DFT results

Q: What does DFT (r2SCAN) give for Li$_2$Sc$_4$HfV$_2$N$_8$ in Pc, #7?
A: The density is 5.54 g/cm³, the energy above competing phases is 106 meV/atom, the cohesive energy is 5.97 eV/atom and the states at Fermi level is 0.15 per eV per atom.